Calculated properties

BEEF-vdW gives InBPSb (P3m1) (remark: doubtful: the gap is so narrow that the bands may be inverted) an electron effective mass of 0.28 electron masses.
HLE17 predicts that C$_{8}$H$_{6}$S$_{2}$ (P2$_{1}$/c) (-0.75% uniaxial strain along [001]) has an electron effective mass of 3.70 electron masses.
HSEsol predicts that AlIn$_{4}$P$_{4}$Sb (Imm2) (at 4 GPa) has a calculated band gap of 1.20 eV.
vdW-DF predicts that Nb$_{3}$P$_{4}$ (niobium phosphide) (Immm) has a formation energy of -0.14 eV per atom.